Relaxed structures from a DFT study of these cases:
- interstitial P in IrSi (Pnma)
- a neutral Ir vacancy in IrSi (Pnma)
- P trapped at a vacancy of Ir in IrSi (Pnma)
- a neutral Si vacancy in IrSi (Pnma)
- P trapped at a vacancy of Si in IrSi (Pnma)
- P migration by the interstitial mechanism in IrSi (Pnma); at rest P takes a site of Si and pushes that atom out

They can include metastable forms, forms that only their symmetry keeps from distorting, and reference structures, such as a clean host or a free molecule. Many lattices were held, and may come from another functional. Learned potentials proposed many of the starting structures, and made any amorphous part.

A supercell (48 Ir, 1 P and 48 Si atoms), relaxed in r2SCAN:
97
Lattice="0 9.7849 6.2728 0 -9.7849 6.2728 11.097 0 6.2728" pbc="T T T"
Ir 0.022 1.069 1.165
Si 1.039 0.917 3.438
Si 0.998 4.127 3.554
Si 1.336 -2.446 3.726
Ir 2.793 -4.257 4.376
Ir 2.793 -0.635 4.376
Ir 2.782 2.457 4.402
Ir 0.027 -4.221 4.87
Ir 0.028 -0.671 4.871
Ir 5.546 -0.749 4.991
Ir 5.55 2.458 4.988
Ir 0.014 5.801 5.023
Si 3.753 -2.446 5.735
Si 9.323 0.803 5.833
Si 3.819 -5.757 5.906
Si 3.819 0.866 5.906
Si 3.777 4.078 5.865
Si 1.798 -7.272 6.603
Si 1.771 -4.108 6.626
Si 1.772 -0.784 6.627
Si 1.798 2.381 6.602
Si 7.318 2.454 6.648
Si 7.298 -0.804 6.711
Si 1.764 5.681 6.701
Ir 0.022 3.823 7.437
Ir 5.485 -2.448 7.537
Ir 5.567 -5.738 7.564
Ir 5.567 0.849 7.564
Ir 5.547 4.008 7.553
Ir 2.7 -2.447 8.027
Ir 2.783 -8.877 8.078
Ir 2.779 -5.707 8.123
Ir 2.779 0.816 8.122
Ir 8.322 0.872 8.15
Ir 2.783 3.987 8.078
Ir 2.737 7.338 8.104
Ir 8.256 -2.447 8.181
Ir 8.316 4.056 8.151
Si 10.144 -4.4 8.808
Si 10.142 -0.491 8.809
Si 4.554 -7.316 9.037
Si 4.531 -4.089 8.981
Si 4.532 -0.803 8.978
Si 4.554 2.425 9.037
Si 10.078 2.534 9.027
Si 4.547 5.656 8.982
Si 4.547 9.022 8.981
Si 1.038 3.975 9.711
Si 6.555 -8.953 9.813
Si 6.551 -5.711 9.81
Si 1.032 -2.445 9.767
Si 6.451 -2.446 9.806
Si 0.999 0.767 9.826
Si 6.551 0.82 9.809
Si 6.556 4.062 9.813
Si 6.471 7.339 9.867
Si 10.011 -2.446 10.016
Ir 8.315 -7.349 10.706
Ir 2.789 -4.083 10.675
Ir 2.79 -0.808 10.674
Ir 2.781 2.436 10.675
Ir 8.315 2.457 10.707
Ir 8.322 5.774 10.738
Ir 8.322 8.905 10.739
Ir 8.365 -4.072 10.79
Ir 8.365 -0.82 10.789
Ir 11.094 -7.322 11.205
Ir 11.094 2.429 11.204
Ir 5.57 -4.104 11.258
Ir 0.015 -0.907 11.296
Ir 5.57 -0.786 11.258
Ir 5.55 2.435 11.261
Ir 5.546 5.643 11.263
Si 3.764 -2.446 12.126
Si 3.777 0.815 12.138
Si 9.323 4.09 12.105
Si 9.31 -5.756 12.165
Si 9.31 0.865 12.166
Si 9.336 7.34 12.225
P 9.094 -2.446 12.337
Si 7.318 2.441 12.922
Si 7.222 -4.125 13.033
Si 1.765 -0.788 12.975
Si 7.221 -0.766 13.034
Si 7.299 5.697 12.982
Ir 10.992 -2.446 13.74
Ir 11.09 -5.658 13.81
Ir 5.493 -2.447 13.845
Ir 11.09 0.766 13.81
Ir 5.548 0.887 13.827
Ir 11.002 7.341 13.99
Ir 8.316 0.838 14.423
Ir 8.322 4.024 14.423
Ir 8.24 -2.446 14.465
Si 10.064 -4.07 15.306
Si 10.063 -0.821 15.306
Si 10.078 2.36 15.3

A supercell (48 Ir, 1 P and 48 Si atoms), relaxed in r2SCAN:
97
Lattice="0 9.7849 6.2728 0 -9.7849 6.2728 11.097 0 6.2728" pbc="T T T"
Ir 0.032 1.069 1.181
Si 1.032 0.906 3.467
Si 1.004 4.134 3.578
P 1.272 -2.445 3.671
Ir 2.785 -4.168 4.398
Ir 2.786 -0.722 4.395
Ir 2.778 2.459 4.416
Ir 0.006 -7.319 4.949
Ir 0.03 -4.137 4.875
Ir 0.031 -0.754 4.877
Ir 0.005 2.424 4.949
Ir 5.543 -0.715 5.001
Ir 5.542 2.455 4.981
Ir 0.01 5.808 5.048
Si 3.797 -2.445 5.793
Si 9.329 0.825 5.838
Si 3.795 -5.742 5.895
Si 3.796 0.851 5.896
Si 3.774 4.077 5.875
Si 1.809 -7.27 6.628
Si 1.809 2.38 6.628
Si 7.313 2.483 6.633
Si 1.779 -4.077 6.653
Si 1.78 -0.815 6.654
Si 7.304 -0.775 6.719
Si 1.771 5.673 6.698
Ir 5.513 -2.449 7.543
Ir 0.032 3.826 7.452
Ir 5.559 -5.753 7.559
Ir 0.005 -5.624 7.557
Ir 0.005 0.734 7.557
Ir 5.559 0.866 7.56
Ir 5.554 4.029 7.55
Ir 2.785 -8.893 8.105
Ir 2.777 -5.683 8.128
Ir 2.751 -2.448 8.079
Ir 2.777 0.795 8.127
Ir 8.324 0.924 8.123
Ir 2.784 4.006 8.105
Ir 2.712 7.331 8.124
Ir 8.238 -2.447 8.162
Ir 8.327 4.068 8.153
Si 10.115 -4.419 8.815
Si 10.115 -0.472 8.815
Si 4.542 -7.329 9.029
Si 4.546 -4.09 8.986
Si 4.547 -0.802 8.983
Si 4.542 2.44 9.03
Si 10.094 2.547 9.035
Si 4.556 5.659 9
Si 4.556 9.019 8.996
Si 1.031 3.987 9.741
Si 6.563 -8.944 9.804
Si 6.541 -5.731 9.784
Si 1.045 -2.445 9.794
Si 6.47 -2.446 9.834
Si 1.006 0.759 9.849
Si 6.54 0.839 9.784
Si 6.565 4.053 9.805
Si 6.475 7.34 9.895
Si 9.867 -2.446 9.994
Ir 8.319 -7.32 10.702
Ir 8.354 -4.176 10.721
Ir 2.793 -4.077 10.694
Ir 2.795 -0.814 10.694
Ir 8.354 -0.716 10.72
Ir 2.778 2.433 10.689
Ir 8.319 2.425 10.702
Ir 8.321 5.745 10.745
Ir 8.321 8.937 10.745
Ir 5.573 -4.129 11.257
Ir 0.012 -0.911 11.322
Ir 5.574 -0.762 11.257
Ir 5.542 2.439 11.255
Ir 5.544 5.609 11.273
Si 3.782 -2.446 12.137
Si 3.774 0.817 12.149
Si 9.329 4.068 12.108
Si 9.343 -5.75 12.184
Si 9.343 0.857 12.184
Si 9.321 7.341 12.217
Si 9.158 -2.445 12.298
Si 7.314 2.411 12.906
Si 7.267 -4.102 12.998
Si 1.776 -0.783 12.976
Si 7.264 -0.79 12.999
Si 7.306 5.668 12.99
Ir 11.052 -2.447 13.793
Ir 5.554 0.868 13.823
Ir 5.481 -2.45 13.86
Ir 10.984 7.34 14.03
Ir 8.327 0.825 14.425
Ir 8.324 3.97 14.395
Ir 8.244 -2.446 14.465
Si 10.064 -4.045 15.325
Si 10.064 -0.846 15.324
Si 10.094 2.347 15.307

A supercell (48 Ir, 1 P and 48 Si atoms), relaxed in r2SCAN:
97
Lattice="0 9.7849 6.2728 0 -9.7849 6.2728 11.097 0 6.2728" pbc="T T T"
Si 1.002 -2.4 3.544
Si 0.987 0.823 3.506
Si 1.011 4.064 3.565
Ir 2.814 -4.047 4.427
Ir 2.766 2.459 4.414
Ir 2.765 -0.742 4.462
Ir 0.051 -4.058 4.973
Ir 5.546 2.541 4.985
Ir 0.053 5.712 5.01
Ir 5.52 -0.551 5.086
Si 3.774 -5.719 5.82
Si 9.289 0.815 5.825
Si 3.762 -2.422 5.861
Si 3.74 0.89 5.925
Si 3.765 4.074 5.898
Si 1.734 2.403 6.627
Si 7.325 2.416 6.626
Si 1.762 -7.337 6.653
Si 1.769 -4.079 6.695
Si 1.766 -0.805 6.676
Si 7.309 -0.828 6.714
Si 1.786 5.712 6.798
Ir 5.531 -5.583 7.482
Ir 5.537 -2.539 7.498
Ir 11.082 0.825 7.536
Ir 0.008 3.991 7.549
Ir 5.54 0.833 7.593
Ir 5.544 3.992 7.639
Ir 0.012 7.423 7.551
Ir 2.757 -8.943 8.13
Ir 2.756 -5.733 8.129
Ir 8.329 -2.494 8.08
Ir 2.758 -2.429 8.136
Ir 2.761 0.816 8.135
Ir 8.321 0.819 8.081
Ir 8.303 4.009 8.09
Ir 2.766 3.906 8.158
Ir 2.771 7.522 8.155
Si 4.228 5.703 8.815
Si 6.729 5.716 8.817
Si 10.172 -4.081 8.939
Si 4.55 -7.266 8.97
Si 4.484 -4.069 9.029
Si 4.541 -0.861 8.975
Si 10.08 -0.793 9.003
Si 10.092 2.42 9.02
Si 4.521 2.367 9.078
Si 4.476 9.117 9.08
Si 6.572 -8.835 9.8
Si 6.571 -5.653 9.766
Si 6.576 -2.458 9.766
Si 1.001 -2.436 9.829
Si 6.563 0.722 9.773
Si 0.986 0.804 9.794
Si 1.007 4.043 9.832
Si 6.518 3.758 10
P 6.396 7.679 9.987
Ir 8.387 -4.058 10.614
Ir 8.321 -7.28 10.666
Ir 2.752 -0.827 10.687
Ir 8.321 -0.811 10.664
Ir 8.316 2.345 10.681
Ir 2.765 2.361 10.723
Ir 8.411 5.691 10.657
Ir 8.265 8.895 10.658
Ir 2.808 -4.047 10.77
Ir 5.662 5.754 11.085
Ir 11.084 -7.375 11.253
Ir 5.588 -4.037 11.302
Ir 5.543 -0.877 11.269
Ir 11.09 -0.779 11.262
Ir 11.076 2.402 11.251
Ir 5.523 2.196 11.358
Si 9.391 -5.707 12.099
Si 9.379 -2.426 12.1
Si 9.348 4.039 12.1
Si 9.355 7.323 12.131
Si 3.778 -2.414 12.195
Si 3.744 0.753 12.195
Si 9.33 0.784 12.176
Si 7.477 -4.095 12.776
Si 1.723 -0.758 12.902
Si 7.328 -0.761 12.921
Si 7.327 5.706 12.876
Si 7.31 2.451 12.97
Ir 11.082 -5.773 13.833
Ir 11.085 -2.391 13.839
Ir 11.092 0.812 13.833
Ir 5.55 0.806 13.872
Ir 5.547 -2.31 13.974
Ir 8.308 -2.41 14.317
Ir 8.319 4.108 14.34
Ir 8.328 0.839 14.41
Si 10.189 -4.086 15.261
Si 10.08 -0.801 15.291
Si 10.083 2.437 15.288
Ir 11.045 -0.791 17.523

A supercell (48 Ir, 1 P and 48 Si atoms), relaxed in r2SCAN:
97
Lattice="0 9.7849 6.2728 0 -9.7849 6.2728 11.097 0 6.2728" pbc="T T T"
Ir 0 0.826 1.354
Si 1.017 -2.508 3.501
Si 1.017 0.785 3.613
Si 1.009 4.113 3.561
Ir 2.779 -4.059 4.413
Ir 2.752 -0.879 4.429
Ir 2.806 2.481 4.407
Ir 5.574 2.439 4.915
Ir 0.005 -4.101 5.016
Ir 0.003 -0.961 4.999
Ir 5.534 -0.793 4.989
Ir 0.059 2.481 5.038
Ir 0.059 -7.334 5.064
Si 3.764 0.808 5.836
Si 3.779 -5.661 5.878
Si 3.773 -2.455 5.893
Si 9.363 0.827 5.922
Si 3.788 4.087 5.863
Si 1.833 -7.335 6.743
Si 1.76 -4.065 6.675
Si 1.779 -0.842 6.657
Si 7.308 -0.767 6.689
Si 1.849 2.444 6.691
Si 7.269 2.414 6.654
Si 1.77 5.718 6.657
Ir 5.537 -5.535 7.539
Ir 5.541 -2.424 7.553
Ir 5.518 0.785 7.557
Ir 5.535 4.046 7.553
Ir 0.009 7.341 7.568
Ir 2.778 -9.031 8.141
Ir 2.775 -5.632 8.133
Ir 2.774 -2.438 8.129
Ir 8.32 -2.434 8.095
Ir 2.745 0.756 8.123
Ir 2.757 4.12 8.112
Ir 2.78 7.318 8.121
Ir 8.304 0.865 8.184
Ir 8.309 3.936 8.183
Si 4.553 -7.337 8.89
Si 10.09 -4.04 9.038
Si 4.548 -0.822 9.034
Si 10.096 -0.834 9.005
Si 4.535 2.434 8.999
Si 4.562 5.711 8.983
Si 4.513 -4.028 9.057
Si 10.096 2.431 9.081
Si 4.495 8.942 9.051
Si 6.545 -8.981 9.773
Si 6.548 -5.698 9.782
Si 6.527 -2.525 9.77
Si 1.006 -2.424 9.782
Si 1.05 4.088 9.84
Si 6.563 4.106 9.827
Si 6.505 7.413 9.759
Si 1.067 0.8 9.867
Si 6.537 0.814 9.856
Ir 8.302 -1.059 10.637
Ir 8.298 5.997 10.561
Ir 8.362 -7.377 10.657
Ir 8.322 -4.161 10.7
Ir 2.758 -4.057 10.7
Ir 2.788 -0.871 10.704
Ir 2.816 2.483 10.711
Ir 8.323 9.033 10.688
Ir 8.411 2.439 10.859
Ir 5.566 -0.9 11.248
Ir 5.548 5.776 11.22
Ir 5.547 -4.1 11.289
Ir 0.015 -0.82 11.287
Ir 5.575 2.495 11.257
Ir 11.092 5.789 11.266
Si 9.38 0.525 11.906
Si 9.269 4.414 11.932
Si 3.768 0.79 12.119
Si 9.338 -5.758 12.186
Si 9.349 -2.577 12.164
Si 3.773 -2.471 12.167
Si 9.344 7.438 12.173
P 7.303 -0.869 12.875
Si 7.29 5.815 12.87
Si 7.329 -4.15 13.011
Si 1.777 -0.832 12.955
Si 7.017 2.47 13.117
Si 9.457 2.46 13.149
Ir 5.538 -2.4 13.824
Ir 11.094 -2.431 13.844
Ir 5.54 0.647 13.78
Ir 11.059 0.753 13.846
Ir 11.087 -5.758 13.882
Ir 11.064 4.131 13.872
Ir 8.293 -2.374 14.321
Ir 8.292 0.715 14.301
Ir 8.307 4.207 14.306
Si 10.078 -4.069 15.23
Si 10.105 -0.844 15.318
Si 10.245 2.429 15.44

A supercell (48 Ir, 1 P and 48 Si atoms), relaxed in r2SCAN:
97
Lattice="0 9.7849 6.2728 0 -9.7849 6.2728 11.097 0 6.2728" pbc="T T T"
Ir 0 0.856 1.264
Si 1.009 -2.471 3.535
Si 1.009 0.84 3.536
Si 0.988 4.056 3.521
Ir 2.76 -4.144 4.448
Ir 2.829 -0.815 4.423
Ir 2.759 2.515 4.449
Ir 5.686 -0.815 4.789
Ir 0.052 -0.816 4.979
Ir 5.519 2.694 5.079
Si 3.784 -2.471 5.833
Si 3.783 0.84 5.833
Si 3.74 -5.756 5.929
Si 3.741 4.126 5.93
Si 1.734 -7.294 6.635
Si 7.328 -0.815 6.573
Si 1.734 5.663 6.635
Si 1.763 -4.071 6.677
Si 1.787 -0.816 6.677
Si 1.763 2.44 6.678
Si 7.319 2.45 6.688
Si 1.792 8.969 6.765
Ir 5.532 -2.353 7.488
Ir 5.531 0.724 7.488
Ir 0 7.299 7.537
Ir 5.543 -5.723 7.589
Ir 5.543 4.091 7.589
Ir 2.76 -8.814 8.143
Ir 2.759 -5.699 8.132
Ir 2.747 -2.452 8.131
Ir 8.316 -2.398 8.055
Ir 2.746 0.821 8.132
Ir 8.315 0.768 8.055
Ir 2.759 4.068 8.132
Ir 8.328 4.074 8.101
Ir 2.76 7.183 8.142
Si 4.254 8.97 8.815
Si 10.149 -0.815 8.95
Si 10.084 -4.068 8.998
Si 4.543 -4.028 8.968
Si 4.505 -0.815 9.017
Si 4.542 2.397 8.969
Si 10.084 2.438 8.998
Si 4.509 -7.253 9.074
Si 4.509 5.622 9.075
Si 6.561 -5.61 9.771
Si 6.57 -2.423 9.759
Si 6.57 0.792 9.759
Si 6.561 3.979 9.771
Si 0.988 4.098 9.795
Si 1.042 -2.492 9.862
Si 1.041 0.86 9.865
Si 6.525 -8.629 9.974
Si 6.524 6.998 9.975
Ir 8.383 -0.815 10.614
Ir 8.442 8.968 10.609
Ir 8.322 -7.229 10.672
Ir 2.77 -4.099 10.685
Ir 8.326 -4.065 10.659
Ir 8.326 2.435 10.659
Ir 2.769 2.467 10.686
Ir 8.322 5.599 10.672
Ir 2.808 -0.817 10.751
Ir 5.546 -4.02 11.249
Ir 0.054 -0.818 11.249
Ir 5.546 2.389 11.249
Ir 11.081 -7.281 11.254
Ir 11.09 -4.068 11.28
Ir 5.587 -0.815 11.275
Ir 11.09 2.439 11.28
Ir 11.081 5.651 11.254
Ir 5.519 5.459 11.352
Si 9.34 -8.925 12.087
Si 9.369 -2.454 12.102
Si 9.37 0.824 12.102
Si 9.339 7.293 12.089
Si 9.331 -5.663 12.167
Si 3.769 -2.471 12.158
Si 3.768 0.839 12.157
Si 9.331 4.033 12.168
Si 7.459 -0.814 12.778
Si 7.313 -4.12 12.908
Si 7.312 2.489 12.908
Si 7.318 5.704 12.963
Ir 11.093 -5.718 13.832
Ir 11.093 4.088 13.833
Ir 5.528 -2.561 13.897
Ir 11.045 -2.453 13.888
Ir 11.045 0.822 13.888
Ir 5.528 0.929 13.896
Ir 8.277 -2.513 14.349
Ir 8.277 0.884 14.349
Ir 8.328 4.079 14.374
Si 6.693 -0.815 15.065
Si 10.104 -4.117 15.29
P 10.23 -0.817 15.304
Si 10.105 2.486 15.291

A supercell (48 Ir, 1 P and 48 Si atoms), relaxed in r2SCAN:
97
Lattice="0 9.7849 6.2728 0 -9.7849 6.2728 11.097 0 6.2728" pbc="T T T"
Si 1.032 -2.537 3.462
Si 1.028 4.154 3.454
Si 1.29 0.819 3.696
Ir 2.781 -4.089 4.404
Ir 2.769 -0.98 4.391
Ir 2.787 2.599 4.38
Ir -0.001 -4.067 4.943
Ir 0.001 -0.922 4.9
Ir 0.003 2.546 4.909
Ir 0.008 -7.42 5.039
Ir 5.533 -0.898 4.998
Ir 5.548 2.511 4.983
Si 3.762 0.814 5.759
Si 3.78 -5.695 5.88
Si 3.803 -2.494 5.911
Si 9.333 0.807 5.946
Si 3.812 4.109 5.903
Si 1.8 -4.013 6.618
Si 1.769 -0.83 6.641
Si 1.776 2.455 6.635
Si 1.802 5.634 6.617
Si 1.76 -7.303 6.7
Si 7.3 -0.847 6.694
Si 7.302 2.449 6.715
Ir 0.019 -5.456 7.449
Ir 0.031 7.085 7.449
Ir 5.505 0.786 7.545
Ir 5.553 -5.62 7.556
Ir 5.56 -2.471 7.567
Ir 5.562 4.095 7.56
Ir 11.001 0.816 7.732
Ir 2.743 -8.947 8.109
Ir 2.782 -5.628 8.089
Ir 8.324 -2.511 8.132
Ir 2.773 -2.432 8.134
Ir 2.741 0.807 8.06
Ir 2.78 4.057 8.118
Ir 8.318 4.153 8.117
Ir 2.783 7.253 8.091
Ir 8.252 0.777 8.169
Si 10.142 -1.147 8.824
Si 10.123 2.774 8.815
Si 4.562 -7.304 8.959
Si 10.084 -4.166 9.033
Si 4.543 -4.057 9.039
Si 4.54 -0.83 9.006
Si 4.54 2.448 8.979
Si 4.557 5.707 9
Si 4.518 8.927 9.017
Si 6.557 -5.692 9.809
Si 6.545 -2.47 9.799
Si 1.051 0.826 9.795
Si 6.463 0.838 9.832
Si 0.999 4.025 9.826
Si 6.546 4.102 9.781
Si 6.556 7.331 9.801
Si 6.477 -8.98 9.874
Si 0.998 -2.399 9.851
Si 9.934 0.815 10.003
Ir 8.32 -7.415 10.725
Ir 2.776 -4.08 10.683
Ir 8.309 -4.068 10.698
Ir 2.799 -0.823 10.695
Ir 2.792 2.48 10.682
Ir 8.342 2.518 10.717
Ir 8.312 5.726 10.683
Ir 8.322 9.006 10.726
Ir 8.342 -0.851 10.775
Ir 5.546 5.707 11.244
Ir 11.094 5.676 11.216
Ir 5.541 -4.074 11.273
Ir 5.582 -0.857 11.262
Ir 0.018 -0.713 11.322
Ir 5.566 2.526 11.272
Si 9.312 -5.719 12.099
Si 3.767 -2.455 12.144
Si 3.774 0.83 12.123
Si 9.341 7.343 12.108
Si 9.347 -2.507 12.156
Si 9.318 4.13 12.17
Si 9.195 0.872 12.301
Si 7.313 -4.065 12.917
Si 7.311 5.705 12.904
Si 1.775 -0.832 12.988
P 7.274 -0.826 12.989
Si 7.259 2.495 13.018
Ir 5.548 -2.428 13.82
Ir 11.088 -2.378 13.83
Ir 5.503 0.746 13.836
Ir 11.049 0.813 13.803
Ir 11.093 4.018 13.827
Ir 8.296 -2.426 14.38
Ir 8.236 0.787 14.441
Ir 8.316 4.128 14.418
Si 10.078 -3.978 15.296
Si 10.087 -0.788 15.327
Si 10.054 2.423 15.307

A supercell (48 Ir, 1 P and 48 Si atoms), relaxed in r2SCAN:
97
Lattice="0 9.7849 6.2728 0 -9.7849 6.2728 11.097 0 6.2728" pbc="T T T"
Si 1.038 -2.508 3.449
Si 1.065 4.127 3.493
Si 1.004 0.804 3.612
Ir 2.77 -4.049 4.412
Ir 2.77 -0.876 4.423
Ir 2.758 2.523 4.417
Ir 0.026 -7.283 4.983
Ir 0.007 -1.017 4.979
Ir 5.559 -0.774 4.98
Ir 5.519 2.578 4.988
Ir 0.004 5.678 4.984
Si 3.75 -5.721 5.846
Si 3.722 0.822 5.814
Si 3.801 -2.447 5.877
Si 3.763 4.133 5.884
Si 1.788 -4.066 6.635
Si 7.288 2.486 6.634
Si 1.792 -7.34 6.701
Si 1.753 -0.862 6.673
Si 7.329 -0.786 6.658
Si 1.787 2.492 6.69
Si 1.792 5.724 6.655
Ir 0.035 -5.696 7.546
Ir 5.53 -5.614 7.54
Ir 5.558 -2.441 7.536
Ir 5.488 0.814 7.499
Ir 0.013 7.252 7.509
Ir 0.009 -2.545 7.574
Ir 11.075 0.889 7.577
Ir 0.024 4.14 7.572
Ir 5.547 4.078 7.563
Ir 2.756 -9.007 8.142
Ir 2.796 -5.649 8.109
Ir 2.779 -2.469 8.123
Ir 8.337 -2.473 8.072
Ir 2.69 0.798 8.1
Ir 8.306 0.918 8.08
Ir 2.79 4.121 8.14
Ir 2.805 7.342 8.109
Ir 8.338 4.024 8.166
Si 10.128 -0.848 8.902
Si 4.517 -7.271 9.003
Si 10.106 -4.06 9.048
Si 4.531 -4.013 9.033
Si 4.49 -0.819 8.969
Si 4.495 2.426 8.965
Si 10.105 2.488 9.018
Si 4.524 8.953 9.021
Si 4.548 5.664 9.06
Si 6.521 0.774 9.653
Si 6.526 -5.621 9.804
Si 0.991 -2.459 9.797
Si 6.569 -2.426 9.766
Si 0.976 0.816 9.841
Si 6.522 4.007 9.825
Si 1.034 4.103 9.816
Si 6.534 -8.834 9.908
Si 6.529 7.255 9.948
Ir 8.392 -0.947 10.62
Ir 8.298 8.994 10.554
Ir 8.326 -7.207 10.713
Ir 8.307 -4.053 10.702
Ir 2.774 -4.012 10.701
Ir 2.751 -0.866 10.696
Ir 2.798 2.402 10.703
Ir 8.309 5.642 10.729
Ir 8.33 2.37 10.778
Ir 5.561 -0.802 11.214
Ir 5.567 2.284 11.241
Ir 5.534 -3.99 11.271
Ir 11.091 -4.05 11.262
Ir 11.092 2.607 11.274
Ir 5.524 5.617 11.278
P 9.769 0.77 11.855
Si 9.33 -8.931 12.076
Si 9.305 7.344 12.085
Si 9.355 -5.668 12.18
Si 9.274 -2.478 12.236
Si 3.807 -2.422 12.183
Si 7.354 0.493 12.175
Si 3.716 0.765 12.167
Si 9.339 4.106 12.188
Si 7.287 -4.148 12.914
Si 7.306 5.745 12.91
Si 1.711 -0.827 12.963
Si 7.25 2.763 12.958
Ir 11.013 0.856 13.81
Ir 5.585 -2.551 13.906
Ir 5.526 0.846 13.871
Si 7.22 -0.862 14.332
Ir 8.257 1.16 14.417
Ir 8.345 4.19 14.442
Ir 8.375 -2.778 14.471
Si 10.113 -0.844 15.216
Si 10.142 -4.155 15.348
Si 10.138 2.519 15.304
Ir 11.057 -0.849 17.527

A supercell (48 Ir, 1 P and 48 Si atoms), relaxed in r2SCAN:
97
Lattice="0 9.7849 6.2728 0 -9.7849 6.2728 11.097 0 6.2728" pbc="T T T"
Si 1.003 -2.444 3.541
Si 1.003 0.816 3.541
Si 0.988 4.093 3.524
Ir 2.719 -4.128 4.439
Ir 2.798 -0.814 4.444
Ir 2.719 2.5 4.439
Ir 5.574 -0.817 4.895
Ir 0.036 -0.814 4.983
Ir 5.513 2.555 5.009
Si 3.772 -2.469 5.839
Si 3.773 0.84 5.838
Si 9.316 0.813 5.843
Si 3.752 -5.721 5.915
Si 3.752 4.092 5.915
Si 7.272 -0.815 6.648
Si 1.746 -7.34 6.699
Si 1.75 -4.081 6.663
Si 1.781 -0.814 6.697
Si 7.332 2.45 6.663
Si 1.75 2.452 6.663
Si 1.745 5.711 6.7
Ir 5.546 -2.546 7.482
Ir 5.546 0.917 7.483
Ir 0.017 -5.694 7.565
Ir 5.552 -5.715 7.563
Ir 0.019 -2.473 7.563
Ir 0.019 0.844 7.563
Ir 11.089 0.775 7.56
Ir 0.017 4.063 7.564
Ir 5.552 4.086 7.563
Ir 5.541 6.974 7.616
Ir 2.773 -8.985 8.117
Ir 2.766 -5.685 8.137
Ir 2.778 -2.495 8.125
Ir 8.32 -2.418 8.113
Ir 8.319 0.788 8.114
Ir 2.779 0.866 8.125
Ir 2.766 4.056 8.137
Ir 8.348 4.06 8.119
Ir 2.773 7.357 8.118
Si 4.492 -0.815 8.799
Si 4.516 -4.07 9.017
Si 10.106 -4.061 8.984
Si 4.516 2.441 9.018
Si 10.105 2.432 8.986
Si 4.526 8.971 8.97
Si 4.455 -7.204 9.124
Si 10.072 -0.814 9.05
Si 4.455 5.576 9.123
Si 6.555 -5.693 9.778
Si 6.559 -2.481 9.755
Si 1.013 -2.447 9.821
Si 1.014 0.818 9.821
Si 6.556 0.848 9.758
Si 0.988 4.062 9.796
Si 6.554 4.064 9.778
Si 6.564 -8.878 9.861
Si 6.566 7.249 9.859
Ir 8.319 8.972 10.636
Ir 8.308 -7.265 10.719
Ir 2.736 -4.128 10.7
Ir 8.3 -4.135 10.657
Ir 2.768 -0.816 10.687
Ir 2.736 2.499 10.7
Ir 8.299 2.505 10.658
Ir 8.308 5.635 10.718
Ir 8.359 -0.816 10.787
Ir 5.496 -0.82 11.004
Ir 5.509 -4.088 11.235
Ir 5.509 2.46 11.235
Ir 11.08 -7.334 11.283
Ir 11.079 -4.12 11.252
Ir 11.079 2.49 11.252
Ir 5.514 5.604 11.281
Ir 11.08 5.705 11.283
Si 9.401 -2.562 12.083
Si 3.723 -2.501 12.121
Si 3.724 0.872 12.12
Si 9.4 0.932 12.083
Si 9.316 7.343 12.114
Si 9.352 -5.716 12.173
Si 9.352 4.086 12.173
Si 7.313 -4.164 12.872
Si 1.764 -0.814 12.932
Si 7.313 2.534 12.872
Si 7.332 5.706 12.935
P 6.062 -0.814 13.137
Si 8.146 -0.815 13.22
Ir 11.089 7.382 13.833
Ir 5.541 1.183 13.889
Ir 8.348 4.096 14.392
Ir 8.378 -2.737 14.465
Ir 8.377 1.108 14.466
Si 10.135 -4.112 15.33
Si 10.091 -0.814 15.275
Si 10.135 2.482 15.331
Ir 11.086 -0.814 17.523
